1. fluorinated monoclinic HfO2(001), with 7.6 bridging F per nm², surface O atom (bonded to 2 Hf, and to Si of the adsorbate; 0.4 Å below the adsorbate-free surface's top heavy atom) beside intact adsorbed SiF4, coverage 0.95 per nm²: PBEsol ΔSCF on r2SCAN+rVV10 geometries (remark: its lab check passed, but had no case like this; one of several forms of this termination; the surface is metastable, as it has a lower form; at best metastable, as a reacted form is lower) O 1s BE (vs. E_vac of the adsorbate-free surface, one-point calibration to experiment) 537.56 eV, O 1s BE shift from the substrate signal 1.05 eV
2. surface reaction SiH₄* → SiH₃* + H* over Ru(0001) at a Me-amd coverage of 3.1 per nm², 1.59 nm² cell, Me-amd: N,N'-dimethylacetamidinate: harmonic transition-state theory on RPBE//rev-vdW-DF2 log10 of the reverse reaction rate per site in s⁻¹ at unit coverages and 300 °C 3.3
3. the reaction CH3OH* → CH3O* + H* on Ir(111) precovered with 2.5 Me-amd per nm², 1.61 nm² cell, Me-amd: N,N'-dimethylacetamidinate: rev-vdW-DF2 TS O···H distance (bond cleavage) 1.39 angstrom, modulus of the imaginary harmonic frequency of the transition structure on a rigid slab 985 1/cm, q_Bader(ads) at the TS -0.25 e, ZPE correction to the forward barrier -0.18 eV
4. reaction of Ti(CH₃)Cl₃ with HCOOH to form Ti(HCOO)(CH₃)Cl₂ and HCl in the gas phase: PBE0-D3(BJ)//ωB97X-D3(BJ) (remark: the same calculation in ωB97M-V missed its lab check on transition metals' reaction enthalpies) 298 K reaction enthalpy 22.0 kJ mol⁻¹
5. α-aluminum(III) oxide, Niᵢ center, net spin 1 μB at charge +3 and 2 μB at charge +2: HISS (remark: such values missed their lab check) photon energy of vertical emission on electron capture at charge +3, if radiative 6.89 eV, Franck-Condon photoionization energy for hole release from charge +3 2.56 eV
6. AlH₃I* → AlH₂I* + H* over the clean Al-terminated D023-ZrAl₃(110) surface: r2SCAN+rVV10//rev-vdW-DF2 (remark: this method puts whole depositions too far uphill) reaction energy with each species adsorbed separately -0.24 eV
7. wurtzite beryllium monoxide, Pb_Be center, with the pure elements as reservoirs: HSE06 hybrid DFT (remark: not converged with the cell's size; not checked against measurements) ΔEf(q = -4) with the Fermi energy at the VBM 43.83 eV
8. (101)-oriented α-cristobalite SiO₂ with a single-silanol surface concentration of 4.9 × 10¹⁴ cm⁻², N atom (in H3N2Ni; bonded to 2 H, N and Ni) of the adsorbed product of the step O-Ni(acac)* + N2H4 → O-Ni(NHNH2)* + Hacac (earlier: Ni(acac)2 binds at O-H and loses acac as Hacac), coverage 0.61 per nm²: PBEsol ΔSCF on r2SCAN+rVV10 geometries (remark: its lab check passed, but had no case like this; the product may have lower forms) N 1s BE (vs. E_vac of the adsorbate-free surface, one-point calibration to experiment) 408.01 eV
9. Si2N• center near the Si₄O₅N₂/Si(001) interface, 3.7 Å into the amorphous Si4O5N2 from interface 2, total charge +1, reaction: N-H → bare N + H on a nearby anion: HSE06 + transition-state theory with a kT/h prefactor (remark: one path at one site in one model; the products have a lower arrangement; a carrier stays in the bands, so the reacting atoms have another charge; not checked against measurements) decadic logarithm of the ZPVE-corrected rate constant of the reverse reaction in s⁻¹ at 125 °C 9.6, decadic logarithm of the ZPVE-corrected rate constant of the reverse reaction in s⁻¹ at 400 °C 11.2
10. polar orthorhombic (Pca21) Hf0.75Zr0.25O2 with Ga on 6.25% of the cation sites and compensating vacancies on 1.56% of the O sites, stress-free, one quasi-random Hf23Zr7Ga2O63 cell, uniform polarization reversal through the tetragonal structure: r2SCAN+rVV10 (remark: the tetragonal structure is distorted) mean anion–cation relative displacement 0.491 angstrom, Z* of an anion averaged over its travel -1.95 e
11. non-crystalline Ga-Zn oxide of metal composition Ga:Zn = 1:1, O atom (bonded to 1 Ga and 2 Zn at 1.82 to 1.95 Å) (the higher in coupling of 2 such), defect-free, quenched sample 6: r2SCAN meta-GGA (remark: such values missed their lab check; a learned potential made the glass) ¹⁷O quadrupolar coupling constant C_Q 5.89 MHz, EFG asymmetry parameter η 0.50
12. the gas-phase ligand exchange Zr(CH3)F3 + Al(CH3)3 → Zr(CH3)2F2 + Al(CH3)2F: collision-limit rate theory on ωB97M-V//ωB97X-D3(BJ) (remark: not checked against measurements; no saddle was found, and the real rate may be far lower; the pair may be trapped as a complex) log10 of an upper limit on the rate constant (cm³ molecule⁻¹ s⁻¹) at 100 °C in the high-pressure limit -12.1, log10 of an upper limit on the rate constant (cm³ molecule⁻¹ s⁻¹) at 200 °C in the high-pressure limit -11.3, log10 of an upper limit on the rate constant (cm³ molecule⁻¹ s⁻¹) at 300 °C in the high-pressure limit -10.7, log10 of an upper limit on the rate constant (cm³ molecule⁻¹ s⁻¹) at 400 °C in the high-pressure limit -10.4
13. H interstitial near the polar-face interfaces of SiO₂ on 4H-SiC, model 3, 1.7 Å into the 4H-SiC from interface 1, the Si face, (0001), of 4H-SiC against SiO2, bonded to 1 C at charge +1, bonded to 3 Si at charge -1: HISS (remark: one site in one model; the same calculation in HSE06 missed its lab check) (+1/-1) charge transition level above the VBM of 4H-SiC 2.33 eV
14. initially clean m-ZrO₂(001) with 11.2 HF/nm² adsorbed (rearranged structure), 1.07 nm² cell: HSE06//r2SCAN+rVV10 (remark: a rebuilt layer, which a real surface needn't reach) modification-induced vacuum level shift, measured against the potential deep inside the slab -0.85 eV
15. thermal, non-plasma ALD of nickel films on Ni(111) from Ni(dmap)2, HI and H₂ in sequence, doses: 10 Pa for 2 s then 100 Pa for 10 s then 100 Pa for 10 s, with 5 s purges, dmap: 1-dimethylamino-2-propoxide: a mean-field microkinetic model on r2SCAN+rVV10//rev-vdW-DF2 (worse than guessing on published processes) (remark: this model missed its lab check; the model has no sink for the precursor's carbon, so any that stays limits growth; self-limited growth) net number of Ni atoms deposited per unit area per cycle at 200 °C 1.7 atoms/nm², net number of Ni atoms deposited per unit area per cycle at 300 °C 1.3 atoms/nm²
16. clean (111) surface of copper, N atom (bonded to 2 C and Sn, and to Cu of the surface; one of 2 alike) of intact adsorbed Sn(NMe2)4, coverage 0.67 per nm²: r2SCAN+rVV10 (remark: partly dissociated, with a bond stretched by over 18%; at best metastable, as a reacted form is lower) d_N-C 1.46 angstrom, d_N-Sn 2.39 angstrom, interatomic distance of the N-Cu bond (adsorbate to substrate) 2.01 angstrom, vertical distance above the highest heavy atom of the adsorbate-free surface 2.2 angstrom
17. β-Si₃N₄(0001) with 6.0 Si-H and 6.0 NH per nm², etch step (*N)2(*NH)SiH + HF(g) + H2O(g) → (*N)(*NH)SiHF + *NH + H2O(g) (HF breaking the Si-N back bond (to *N), with H2O as the proton's relay), 1.50 nm² cell: rev-vdW-DF2//r2SCAN+rVV10 (remark: not checked against measurements; a better way to the gas may need less) desorption energy E_des of the volatile product 0.28 eV
18. rhombohedral BaTiO3 [R3m], Rh on Ti's site: DD-RSH-CAM (remark: this charge state isn't settled) nearest-neighbour Rh–O distance, charge state +5 1.86 angstrom, Rh displacement from the ideal lattice site, charge state +5 0.14 angstrom
19. the gas-phase abstraction Ir(Me-amd)(CO)2 + NH2 → Ir(CH3NC(CH3)NCH2)(CO)2 + NH3, Me-amd: N,N'-dimethylacetamidinate: transition-state theory with Eckart tunneling on PBE0-D3(BJ)//ωB97X-D3(BJ) (remark: not checked against measurements; overstated, as the saddle lies below the reactants) base-10 logarithm of the limiting high-pressure rate constant k∞ in cm³ molecule⁻¹ s⁻¹ at 100 °C -11.6, base-10 logarithm of the limiting high-pressure rate constant k∞ in cm³ molecule⁻¹ s⁻¹ at 200 °C -12.2, base-10 logarithm of the limiting high-pressure rate constant k∞ in cm³ molecule⁻¹ s⁻¹ at 300 °C -12.5, base-10 logarithm of the limiting high-pressure rate constant k∞ in cm³ molecule⁻¹ s⁻¹ at 400 °C -12.8
20. antipolar Pbca Hf₀.₅Zr₀.₅O₂ (201) slab in vacuum (8 cation layers), indexed on a 10.0 × 5.2 × 5.1 Å cell, Hf and Zr in alternate planes, with 3 H2O taken up on each face per 75 Å² cell: r2SCAN+rVV10 (remark: not checked against measurements; sensitive to the arrangement of H) average M–O_3c bond length at the lower-vacuum-level surface 2.10 angstrom, average Bader charge of 3-fold cation-coordinated oxygen at the lower-vacuum-level surface -1.30 e, ⟨d(OH–cation)⟩ for OH bound to 1 cation (lower-vacuum-level surface) 1.98 angstrom, average net Bader charge of OH with 1 cation neighbor at the lower-vacuum-level surface -0.65 e, average cation–OH bond length for OH coordinated to 2 cations on the lower-vacuum-level face 2.19 angstrom, avg. Bader charge of 2-fold cation-coordinated OH on the slab face with lower E_vac -0.70 e
21. OH-terminated MgO(111) with a bridging OH density of 13.1 nm⁻², Si atom (bonded to 2 H and 2 Cl, and to O of the surface) of intact adsorbed SiH2Cl2, coverage 1.09 per nm²: r2SCAN ΔSCF on r2SCAN+rVV10 geometries (remark: not checked against measurements; at best metastable, as a reacted form is lower; a bond of the surface opens) Si 2p3/2 binding energy shift with respect to Si bound to 2 H and 2 Cl atoms in gaseous SiH₂Cl₂ -3.93 eV, initial-state term of the Si 2p3/2 BE shift against Si with bonds to 2 H and 2 Cl in SiH₂Cl₂ vapour -2.90 eV, ΔBE_final(Si 2p3/2) (screening term, vs Si bonded to 2 H and 2 Cl in gas-phase SiH₂Cl₂) -1.03 eV
22. H-terminated Si(110) (one H per surface Si atom), ordered monolayer of the alkyne C12H5F17 (Si-H* + R-C≡CH → Si-CH=CHR*, R = 1H,1H,2H,2H-perfluorodecyl), 2.39 molecules per nm², 1 per cell: rev-vdW-DF2 (remark: this kind of calculation missed its lab check; such changes were mostly too negative) work function change upon coating (vacuum level shift, no band bending) 0.54 eV
23. elemental rhodium (Rh) [Fm3̄m], random substitution of rhodium by molybdenum, 2.9 per 100 lattice sites: DFT (PBEsol) D_calc 12.6 g/cc, ΔV/V0 vs. the defect-free crystal with equal site count (uncertainty ≥ 0.5 percentage points) 0.4 %
24. a-In₂O₃, In atom (neighbours O at 2.13, 2.17, 2.19, 2.22 and 2.33 Å; H at 1.91 Å; nearest metal In at 3.25 Å; 1.91 Å from the defect) at an O vacancy holding one H (charge +1; as H on metal; the missing O was bonded to 4 In; nearest metals In at 2.1 Å, In at 2.1 Å, In at 2.4 Å, In at 2.5 Å and In at 3.5 Å): LAK ΔSCF on r2SCAN geometries (remark: not checked against measurements; a learned potential made the glass; without the cell's charged background, about 0.2 eV higher per unit of positive charge) EB(In 3d) − ⟨EB(In 3d, defect-free film)⟩ 0.34 eV